Q: What does HISS give for an N vacancy with added 2 F near the interface of Si3N4 on the polar faces of GaN (1.2 Å into the amorphous Si3N4 from interface 1, the Ga face, (0001), of GaN against Si3N4) (remark: one site in one model; not checked against measurements)?
A: The energy released on binding 2 free F atoms at constant charge +1 is 10.56 eV, the E_b relative to 2 isolated F atoms (E_b > 0 if bound), E_F at the valence band maximum of GaN is 8.04 eV, the E_b(2 F), free-atom reference, positive if bound, E_F = E_VBM + E_g/2 of GaN is 10.56 eV and the energy to remove 2 F atoms to the free-atom limit, Fermi level at the bottom of the GaN conduction band is 8.95 eV.

Q: What does r2SCAN+rVV10 give for a Si dangling bond back-bonded to three Si atoms near the HfO2/Si(001) interface (0.7 Å into the Si from interface 2, the lower (001) face of Si against HfO2, total charge 0, reaction: among the atoms of Si-H + HCl, a step that breaks Si-H, O-H and Hf-Cl and forms Si-Cl, Hf-Cl, Hf-H and H-H) (remark: one path at one site in one model; a more direct path may be much lower; not checked against measurements)?
A: The energy at the top of the reaction barrier, taking the isolated uncharged passivated site plus HCl in vacuum as zero is 0.80 eV.

Task: estimate the HSE06-D3//r2SCAN+rVV10 result for Ti(NMe2)4 adsorbed on Si0.5Ge0.5(100), with OH on each dimer's Si and H on its Ge, on alternate sides of the row (coverage 0.82 per nm², intact) (remark: not checked against measurements; one random arrangement of the alloy).
Answer: E_ad (negative values indicate attraction to the surface) -1.05 eV

Task: estimate the HSE06 on r2SCAN geometries result for Ir on Si's site at the 90° Shockley partial in Si (space group Fd-3m) (Burgers vector 1/6⟨112⟩, line along ⟨110⟩, glide plane (111), core structure: glide set, with the double-period reconstruction, one defect per 15.4 Å of line) (remark: the same calculation in r2SCAN missed its lab check).
Answer: dislocation binding energy for a Fermi level 0.09 eV above the valence band maximum, positive if attractive 0.16 eV and dislocation binding energy for a Fermi level 0.97 eV above the valence band maximum, positive if attractive 1.29 eV

Task: estimate the r2SCAN meta-GGA result for P_Si-P_Si in β-Si3N4 (space group P6_3/m) (net spin 0 μB at charge 0 and 1 μB at charge -1) (remark: it has rearranged away from the named sites; one charge is never the lowest (negative U)).
Answer: ΔQ (0/-1) 2.78 amu^½ Å and peak atomic displacement for the 0/-1 charge-state pair 0.42 Å

Q: What does r2SCAN meta-GGA give for Cl_O-La_Zr in monoclinic ZrO2 (space group P2_1/c) (charge 0, on the O site with 3 Zr at 2.05 to 2.16 Å, atom: O with 2 Zr at 1.98 to 2.14 Å and 1 La at 2.25 Å, 2.2 Å from the defect)?
A: The ground-state partial charge on oxygen from Bader analysis is -1.29 e and the defect-induced change in the Bader charge on oxygen is 0.01 e.

Task: estimate the r2SCAN with a full core hole result for an O atom (neighbours Zn at 1.96 Å (which has 4 O), Zn at 2.14 Å (4 O), In at 2.14 Å (6 O), In at 2.21 Å (3 O); 2.95 Å from the defect) at an O vacancy (charge 0; the missing O was bonded to 2 In and 1 Zn; nearest metals In at 1.6 Å, In at 1.9 Å, Zn at 3.4 Å, Zn at 3.4 Å and Zn at 3.5 Å) in low-density amorphous InGaZnO4 (5.53 g/cm³) (remark: such values missed their lab check; a learned potential made the glass).
Answer: O K-edge NEXAFS onset shift referenced to the same atom without the defect 0.03 eV and E_centroid(with defect) − E_centroid(without defect) for the same atom's O K-edge absorption -0.26 eV

Task: estimate the r2SCAN+rVV10 on rescaled r2SCAN geometries result for He trapped at a vacancy of Ru in RuSi (space group Pm-3m) (He next to 8 Si and 6 Ru) (remark: not checked against measurements).
Answer: ZPE-uncorrected E_bind(He_i–vacancy) with attraction taken as positive 4.40 eV and vacancy trap binding energy for the helium interstitial (attraction positive, r2SCAN ZPVE included) 4.41 eV

Q: What does r2SCAN ΔSCF on r2SCAN+rVV10 geometries give for an O atom (in C3CoNO4; bonded to C and Co) of reacted Co(CO)3(NO) (split into C2CoNO3 (on Ir) and CO (on Ir and O)) on Ir(111)-(2×2) with 0.25 ML of O in fcc sites (coverage 0.98 per nm²) (remark: not checked against measurements; other products may be lower)?
A: The O 1s binding energy shift relative to O bonded to C in gas-phase Co(CO)3(NO) (work function of the adsorbate-free surface added) is -3.63 eV, the O 1s BE shift, initial-state part (adsorbate-free surface WF added, reference: O bonded to C in gas-phase Co(CO)3(NO)) is -0.86 eV and the O 1s BE shift due to final-state effects, referenced to O bound to C in Co(CO)3(NO) vapor (WF of the adsorbate-free surface added to the BE) is -2.77 eV.

Q: What does LAK on r2SCAN geometries give for an O atom (bonded to 3 In; 3.34 Å from the defect) at an O vacancy holding one H (charge +1; as H on metal; the missing O was bonded to 2 In and 1 Ga; nearest metals Ga at 2.0 Å, In at 2.1 Å, In at 2.2 Å, In at 3.4 Å and In at 3.6 Å) in amorphous In-Ga mixed oxide with a molar In-to-Ga ratio of 2:1 (remark: such values missed their lab check; a learned potential made the glass; includes a lasting rearrangement of the glass)?
A: The electric quadrupole coupling constant C_Q of the O-17 nucleus is 3.84 MHz.

Task: estimate the r2SCAN meta-GGA result for an O atom (neighbours Zn at 1.88 Å (which has 4 O), Zn at 1.91 Å (4 O), Zn at 1.93 Å (4 O); 2.98 Å from the defect) at an O vacancy (charge 0; the missing O was bonded to 2 In, 1 Ga and 1 Zn; nearest metals In at 2.3 Å, In at 2.4 Å, Zn at 2.5 Å, Ga at 3.0 Å and Zn at 3.2 Å) in In-Ga-Zn oxide (amorphous, 2:1:3 metal atomic ratio) (remark: such values missed their lab check; a learned potential made the glass).
Answer: electric quadrupole coupling constant C_Q of the O-17 nucleus 5.69 MHz and EFG asymmetry parameter η 0.24

Task: estimate the r2SCAN meta-GGA result for an O atom (bonded to 4 In at 2.12 to 2.32 Å) in In-Ga-Zn oxide (amorphous, 3:1:1 metal atomic ratio) (defect-free, quenched sample 6) (remark: such values missed their lab check; a learned potential made the glass).
Answer: electric quadrupole coupling constant C_Q of the O-17 nucleus -3.12 MHz and EFG asymmetry parameter η 0.48

Task: estimate the DD-RSH-CAM result for Ir_Ti in Pb2ZrTiO6 (space group R3m).
Answer: 0–0 transition energy for electron capture starting from charge state 0 2.58 eV, reorganisation energy λ for electron capture by a centre of charge 0 0.85 eV, average vibrational quantum for electron capture by a centre of charge 0 78 meV, lower-bound estimate of the Huang–Rhys parameter S for electron trapping in charge state 0 10.8, classical barrier for nonradiative electron capture in the 0 charge state 0.89 eV and free-to-bound emission peak (radiative electron capture, initial q = 0) 1.73 eV

Task: estimate the HSE06 hybrid DFT result for N_O-Ti_In in bixbyite In2O3 (space group Ia-3) (charge +3, spin 1/2, on the In site with 6 O at a mean 2.19 Å, about C1 symmetry, nucleus: N with 1 O at 1.34 Å, 1 Ti at 1.97 Å and 1 In at 2.52 Å, part of the defect and with the most spin).
Answer: ¹⁴N principal hyperfine coupling constant (smallest in magnitude) -7.85 MHz, ¹⁴N principal hyperfine coupling constant (middle by magnitude) -12.6 MHz, ¹⁴N hyperfine A-tensor eigenvalue with the largest absolute value 86.9 MHz and core-polarization contribution to the ¹⁴N isotropic hyperfine coupling constant -33.2 MHz

Q: What does r2SCAN+rVV10 on rev-vdW-DF2 geometries give for an ordered monolayer of the sulfonic acid C6H6O3S (R-SO3H → RSO3* + ½ H2, R = phenyl) on bare RuAl(110) surface (3.99 molecules per nm², 2 per cell) (remark: not checked against measurements; r2SCAN+rVV10's magnetism here may be an artefact)?
A: The reaction energy per molecule relative to the uncoated surface and gas-phase molecules (negative = favorable) is -2.14 eV and the Φ_bare is 4.81 eV.

Q: What does DD-RSH-CAM give for interstitial Pd in MgZn3Se4 (space group P-43m) (an ordered alloy) (remark: a lower state may be missing; less sure for a partly filled d or f shell; this method missed its lab check)?
A: The (1+/2+) defect level above the top of the valence band is 0.30 eV, the (1+/2+) defect level below the bottom of the conduction band is 3.07 eV, the (0/1+) defect level above the top of the valence band is 1.31 eV and the (0/1+) defect level below the bottom of the conduction band is 2.06 eV.

Q: What does binary-encounter-Bethe (BEB) theory on G0W0 levels//ωB97X-D3(BJ) give for gaseous CuCl(PMe3) (name: chloro(trimethylphosphine)copper) (remark: not checked against measurements)?
A: The k_ion (Maxwellian electrons, k_BT = 2 eV) is 5.9e-16 m³/s, the k_ion (Maxwellian electrons, k_BT = 3 eV) is 4.3e-15 m³/s, the k_ion (Maxwellian electrons, k_BT = 5 eV) is 2.6e-14 m³/s and the k_ion (Maxwellian electrons, k_BT = 10 eV) is 1.3e-13 m³/s.

Task: estimate the HISS result for an O vacancy with 2 N in place of 2 O beside it near the interface of amorphous SiO2 on amorphous InGaZnO4 (3.3 Å into the amorphous InGaZnO4 from interface 1) (remark: one site in one model; includes a wider rearrangement of the stack; a lower structure may be missing; an unsure charge correction; not checked against measurements).
Answer: energy of the passivating reaction with atom exchange against N2 and O2 molecules (negative when exothermic), Fermi level mid-gap in amorphous InGaZnO4 4.23 eV

Task: estimate the DFT (PBEsol) result for the band of the Si-O stretch of OH bonded to Si (mixed with the motion of the slab's own bonds; the higher in wavenumber of 2 such; one mode per cell) at the reacting site before the step O-HfCl3* + H2O → O-HfCl2(OH)* + HCl (earlier: HfCl4 binds at O-H and loses Cl as HCl) on (101) surface of α-cristobalite SiO2 with 4.9 Q³ silanols/nm² (1.6 nm² cell) (remark: such values missed their lab check in r2SCAN+rVV10).
Answer: harmonic normal-mode frequency 975 cm-1

Q: What does r2SCAN meta-GGA give for an O atom (bonded to 3 Hf at 2.07 to 2.45 Å and 1 Ti at 2.10 Å; 3.3 Å from the defect's centre; 2.0 Å into the amorphous HfO2 from the electrode's outer plane) at interstitial H (4.0 Å into the amorphous HfO2 from the electrode's outer plane) in a stack of amorphous HfO2 and amorphous SiO2 between TiN(001) electrodes with 1.7 more O per nm² (remark: one small model of the interface; the stack has a lower, rebuilt form; includes a wider rearrangement of the stack)?
A: The Bader atomic charge Q_B(O) in the electronic ground state is -1.37 e and the electron accumulation on the atom upon its core ionization, counted over bands within approx. 1 eV of the Fermi level is 0.00.

Task: estimate the optB88-vdW//rev-vdW-DF2 result for atomic I on Al–Rh-terminated RhAl(110) in the presence of 4.9 preadsorbed I per nm² (1.01 nm² cell) (remark: the same calculation in rev-vdW-DF2 missed its lab check on clean surfaces).
Answer: adsorption energy, with more negative values meaning stronger binding -2.22 eV and weakening of adsorption relative to the clean surface (positive if weaker) 0.84 eV

Task: estimate the RPBE ΔSCF on r2SCAN+rVV10 geometries result for an F atom (bonded to Si of the surface) of reacted hexafluorobutadiene (split into C4F5 (on Ni and Si) and F (on Si)) on clean NiSi(010) (Pnma setting, b the shortest axis) (coverage 0.89 per nm²) (remark: not checked against measurements; the thin slab distorts; the surface is metastable, as it has a lower form; other products may be lower).
Answer: E_B(F 1s) plus adsorbate-free surface work function, minus E_B of F bonded to C in gaseous C4F6 (F–C 1.35 Å) -4.07 eV

Q: What does r2SCAN meta-GGA give for an O atom (bonded to 4 In; 3.76 Å from the defect) at an O vacancy (charge +2; the missing O was bonded to 1 In and 2 Zn; nearest metals Zn at 2.0 Å, Zn at 2.1 Å, In at 2.3 Å, Zn at 3.2 Å and In at 3.6 Å) in amorphous In-Zn oxide (In:Zn = 5:1) (remark: not checked against measurements; a learned potential made the glass; without the cell's charged background, about 0.2 eV higher per unit of positive charge; with the core hole its sign may differ)?
A: The O 1s BE shift (initial state only) vs. mean O BE of the defect-free film is 0.58 eV and the change in the atom's initial-state O 1s binding energy on introducing the defect is 0.03 eV.

Task: estimate the PBE0-D3(BJ) on r2SCAN+rVV10 geometries result for one He atom in a-WO3 (at one cell's bottleneck, centred 3.65 Å from the nearest atom of the undisturbed glass, closest contact He to O 3.64 Å) (remark: not checked against measurements; a learned potential made the glass; its cells are open ones, with large voids; counted from a lower form of the glass; the top is approximate, as no saddle converged).
Answer: activation energy for diffusion, from the most stable site to the top of the easiest path through the glass 0.00 eV

Q: What does r2SCAN meta-GGA give for Zr_La-V_O in hexagonal La2O3 (in its lowest form at each charge) (remark: the supercell may bias an open shell's anisotropy; not checked against measurements)?
A: The biaxial strain coefficient of the formation energy ((001) plane, tensile strain positive) in charge state +2, Fermi energy at the valence-band maximum is 255 meV/%, the dE_f/dε for uniaxial stress ∥ [100] (ε > 0 in tension, q = +2, E_F = E_VBM, min. over orientations) is 48 meV/% and the formation energy change per unit tensile strain under [100] uniaxial stress, highest value over orientations, q = +2, E_F at the valence band maximum is 51 meV/%.

Q: What does r2SCAN+rVV10 give for a neutral Sb atom on Si's site in (2×1) phase of H-capped Si(001) (2.36 nm² cell) (remark: a state is metallic, and so sensitive to the k-mesh)?
A: The Hirshfeld charge of the Sb atom (in the ninth atomic layer) is 0.14 e.

Task: estimate the rev-vdW-DF2 result for W(CH3)2(CH)* dissociation into W(CH3)(CH)* and CH3* on W(110) (remark: an earlier saddle may be higher).
Answer: transition-state W–C bond length for the bond being broken 3.03 Å, magnitude of the imaginary frequency at the transition state in the rigid-slab approximation 136 cm-1, net Bader charge on the adsorbate in the activated complex -1.24 e and ΔE_ZPE‡ for the forward reaction -0.01 eV

Task: estimate the rev-vdW-DF2 result for an adsorbed H atom on the Al-terminated Al3Ti(110) surface precovered with 11.4 C atoms/nm² (1.4 nm² cell) (remark: this method missed its lab check on clean surfaces; the surface itself rearranges; may include a further rebuilding of the surface).
Answer: E_form (ref. H2(g)) -0.65 eV and weakening of adsorption relative to the clean surface (positive if weaker) -0.50 eV

Q: What does HSE06 on r2SCAN geometries give for an In atom (bonded to 4 O and 1 H; to 5 O without the defect; 1.90 Å from the defect) at an O vacancy with one H 4.2 Å away (charge -1; as H on metal; the missing O was bonded to 2 In and 2 Zn; the metals nearest to the vacant site are In at 1.6 Å, Zn at 2.0 Å, Zn at 2.5 Å, In at 3.1 Å and Zn at 3.3 Å) in amorphous In-Zn mixed oxide with a molar In-to-Zn ratio of 1:2 (remark: such values missed their lab check, which had only other elements; a learned potential made the glass; it may ionize in a larger cell; metals trap two of the electrons, and in HSE06 such forms are almost never as stable as charge +1)?
A: The quadrupole coupling constant C_Q of ¹¹⁵In is -171 MHz.

Task: estimate the LC-ωPBE-D3(BJ)/SMD//B3LYP-D4 result for the Si–O bond-breaking reaction in aqueous H2PO4⁻ etching of SiGe oxide, modeled by the Si(OH)3-OGe(OH)3 cluster (3 further explicit waters, etchant at 1 mol/L, associative path) (remark: this method missed its lab check).
Answer: Gibbs free energy of the reactant complex relative to the separated reactants at 25 °C -10.1 kJ mol⁻¹, ΔG‡(TS1) vs. separated reactants (Si–O formation, 25 °C) 26.5 kJ mol⁻¹, ΔG(INT) vs. separated reactants (adduct, 25 °C) 18.6 kJ mol⁻¹, ΔG‡ of TS2 (Si–O scission with 2 H transfers, 25 °C) measured from the separated reactants 50.0 kJ mol⁻¹ and ΔG_PC relative to isolated reactants (T = 25 °C) -1.8 kJ mol⁻¹

Q: What does r2SCAN meta-GGA give for a Ga atom (bonded to 5 O; 2.73 Å from the defect) at interstitial H (charge -1; as H on metal; nearest metals In at 1.7 Å, Ga at 2.7 Å, In at 2.8 Å, Ga at 2.8 Å and Ga at 3.4 Å) in amorphous In-Ga mixed oxide with a molar In-to-Ga ratio of 1:1 (remark: such values missed their lab check; a learned potential made the glass; usually not the lowest form at this charge)?
A: The gallium-71 quadrupolar coupling C_Q is 16.0 MHz and the EFG asymmetry parameter η is 0.27.

Task: estimate the PBEsol ΔSCF on r2SCAN+rVV10 geometries result for an F atom (bonded to B, and to Hf of the surface; F-B 1.45 Å, F-surface Hf 2.29 Å) of intact adsorbed BF3 on clean m-HfO2(001) (coverage 0.95 per nm²) (remark: not checked against measurements; the surface is metastable, as it has a lower form; partly dissociated, with a bond stretched by over 18%; at best metastable, as a reacted form is lower; a bond of the surface opens).
Answer: F 1s BE shift (reference: F attached to B in BF3 vapor) -2.64 eV